In-Ga-Zn oxide (amorphous, 3:1:2 metal atomic ratio), In atom (bonded to 5 O and 1 H; to 6 O without the defect; 2.25 Å from the defect) at an O vacancy holding two H (charge +2; as one H on metal and a hydroxyl; the missing O was bonded to 4 In; nearest metals In at 2.1 Å, In at 2.3 Å, In at 2.3 Å, In at 2.6 Å and Ga at 3.5 Å) by r2SCAN (remark: not checked against measurements; a learned potential made the glass; without the cell's charged background, about 0.2 eV higher per unit of positive charge; with the core hole its sign may differ) -> initial-state In 1s binding-energy shift (relative to its element's mean in the defect-free film) 0.26 eV, initial-state In 1s binding-energy shift (relative to the same atom without the defect) 0.20 eV
amorphous ternary oxide containing indium and gallium in a mole ratio of 2 to 1, In atom (bonded to 5 O; to 4 O without the defect; 3.37 Å from the defect) at interstitial H (charge -1; as H on metal; nearest metals In at 1.7 Å, In at 2.7 Å, In at 2.9 Å, In at 3.3 Å and In at 3.4 Å) by r2SCAN (remark: not checked against measurements; a learned potential made the glass; usually not the lowest form at this charge; includes a lasting rearrangement of the glass; without the cell's charged background, about 0.2 eV higher per unit of positive charge; with the core hole its sign may differ) -> initial-state In 1s binding-energy shift (relative to its element's mean in the defect-free film) 0.03 eV, initial-state In 1s binding-energy shift (relative to the same atom without the defect) -0.06 eV
In-Ga-Zn oxide (amorphous, 1:2:1 metal atomic ratio), In atom (neighbours O at 2.04, 2.12, 2.15, 2.17 and 2.19 Å; nearest metal Ga at 3.06 Å), sample 8, generated by quenching, no defect introduced by r2SCAN (remark: not checked against measurements; a learned potential made the glass) -> initial-state In 1s binding-energy shift (relative to its element's mean in the defect-free film) 0.38 eV
amorphous ternary oxide containing indium and zinc in a mole ratio of 2 to 1, In atom (bonded to 6 O; 3.98 Å from the defect) at an O vacancy holding one H (charge +1; as H on metal; the missing O was bonded to 3 In; nearest metals In at 2.0 Å, In at 2.3 Å, In at 3.4 Å, In at 3.6 Å and In at 3.8 Å) by r2SCAN (remark: not checked against measurements; a learned potential made the glass; without the cell's charged background, about 0.2 eV higher per unit of positive charge; with the core hole its sign may differ) -> initial-state In 1s binding-energy shift (relative to its element's mean in the defect-free film) -0.09 eV, initial-state In 1s binding-energy shift (relative to the same atom without the defect) 0.07 eV